{"formula": "Ti2NiP2", "sg": "#194", "xc": "DFT-r2SCAN", "interband ε2 (3 eV)": 14, "interband ε2 (5 eV)": 10}